r²SCAN gives Pr5Tl3 (I4/mcm) an atomic volume of 31.9 Å^3/atom. r²SCAN gives B12HfNb8 (Immm) a 5d orbital population per Hf atom (occupied states) of 3.0, a Hf 5d-band center vs. E_F (occupied states) of -4.35 eV, a 4d orbital population per Nb atom (occupied states) of 4.1, a Nb 4d-band center vs. E_F (occupied states) of -3.52 eV, a 2p orbital population per B atom (occupied states) of 2.5 and a B 2p-band center vs. E_F (occupied states) of -5.08 eV. r²SCAN predicts that LaSn3V (P6_3/mmc) has a Drude plasma frequency of 0.75 eV, an RMS Fermi velocity of 3.07 ×10⁵ m/s, a ρ_0λ product of 299 ×10⁻¹⁶ Ω m², a smallest principal plasma frequency of 0.64 eV, a maximum plasma frequency of 0.80 eV and a ρλ along the most favorable axis of 254 ×10⁻¹⁶ Ω m². r²SCAN gives Co2Sc3Ti (Cmcm) a Drude plasma frequency of 2.83 eV, an RMS Fermi velocity of 2.91 ×10⁵ m/s, a ρ_0λ product of 19.2 ×10⁻¹⁶ Ω m², a smallest principal plasma frequency of 2.49 eV, a maximum plasma frequency of 3.04 eV and a ρλ along the most favorable axis of 16.9 ×10⁻¹⁶ Ω m². r²SCAN gives Ca2NiPd3Sn4 (P-4m2) a hyperbolic spectral bandwidth Δ(ħω) of 0.00 eV and an average interband dielectric loss factor ε″ over the 800–2500 nm band of 38. r²SCAN gives NTa3Zr3 (Fd-3m) an interband part of Im ε(ω) at a photon energy of 0.5 eV of 126, an interband part of Im ε(ω) at a photon energy of 0.75 eV of 66, an interband part of Im ε(ω) at a photon energy of 1 eV of 45, an interband part of Im ε(ω) at a photon energy of 1.25 eV of 38, an interband part of Im ε(ω) at a photon energy of 1.5 eV of 24 and an interband part of Im ε(ω) at a photon energy of 2 eV of 20. r²SCAN gives BMoW2 (Cmcm) a L* of 80, an a* of 0.00, a b* value of 3 and a chroma C* of 3. r²SCAN gives Ag4AuF (P4/mmm) an ε′(633 nm) of -7.8 and an imaginary part of the dielectric function at 633 nm of 14. r2SCAN+rVV10 predicts that EuPRbSe4 (P2_1/m) has an atomic volume of 29.5 Å^3/atom. r²SCAN gives B2MoSc (Amm2) an elastic stiffness constant C11 of 473 GPa, an elastic stiffness constant C12 of 110 GPa, an elastic stiffness constant C13 of 115 GPa, an elastic stiffness constant C22 of 433 GPa, an elastic stiffness constant C23 of 116 GPa and an elastic stiffness constant C33 of 294 GPa. r²SCAN predicts that P4Pa3 (I-43d) has an interband part of Im ε(ω) at a photon energy of 3 eV of 15 and an interband part of Im ε(ω) at a photon energy of 5 eV of 11. r²SCAN predicts that BNi6Sc2 (R-3m) has a L* of 80, an a* of 1, a b* value of 6 and a chroma C* of 6. r²SCAN gives Ga15In2Mg2 (R-3m) an atomic volume of 19.9 Å^3/atom. r2SCAN+rVV10 predicts that AgAuCl6Rb (P1) has a closest Au–Cl contact distance of 2.29 Å, a closest Ag–Cl contact distance of 2.38 Å and a closest Rb–Cl contact distance of 3.18 Å. r²SCAN predicts that K2Al2As2O7 (P-3m1) has an energy offset between the first and second valence bands of 0.00 eV. r²SCAN predicts that CaLa5Y6 (C2/m) has an elastic stiffness constant C11 of 65.8 GPa, an elastic stiffness constant C12 of 6.6 GPa, an elastic stiffness constant C13 of 14.9 GPa, an elastic stiffness constant C22 of 61.0 GPa, an elastic stiffness constant C23 of 20.9 GPa and an elastic stiffness constant C33 of 58.3 GPa. r2SCAN+rVV10 predicts that Fr2GeP2 (Ibam) has a closest Ge–P contact distance of 2.36 Å and a closest Fr–P contact distance of 3.58 Å. r²SCAN predicts that 193Ir Mössbauer spectroscopy of CdIr2Se4 (Fd-3m) has an Ir isomer shift δ (vs. Ir metal) of -0.72 mm/s. r²SCAN gives ErCuO3 (Pbcm) an average Bader volume of Er of 12.1 Å3, an average Bader volume of Cu of 10.3 Å3 and an average Bader volume of O of 12.0 Å3. r2SCAN+rVV10 predicts that Ag2Br7Fr3 (I4/mmm) has an interband part of Im ε(ω) at a photon energy of 3 eV of 0.02 and an interband part of Im ε(ω) at a photon energy of 5 eV of 0.91. r²SCAN gives InIr2Y2 (C2/c) a 450 nm reflectance of 47 %, a 550 nm reflectance of 49 %, a 633 nm reflectance of 48 % and a 650 nm reflectance of 48 %. r2SCAN+rVV10 shifted to the HSE06 gap gives PtSe4Sn (P2/m) a principal index of refraction at λ = 589 nm with vibration direction 41° from c of 3.99, a refractive index for 589 nm light polarised parallel to the b-axis of 4.56 and a refractive index at 589 nm for light polarized at 42° to a of 4.65. r2SCAN+rVV10 predicts that defect chalcopyrite In2Te4Zn has a formation energy from the elements of -0.47 eV/atom. r²SCAN gives Cu3Sc2Zn (P6_3/mmc) a Drude plasma frequency of 4.13 eV, an RMS Fermi velocity of 4.04 ×10⁵ m/s, a ρ_0λ product of 12.2 ×10⁻¹⁶ Ω m², a smallest principal plasma frequency of 4.10 eV, a maximum plasma frequency of 4.15 eV and a ρλ along the most favorable axis of 12.2 ×10⁻¹⁶ Ω m².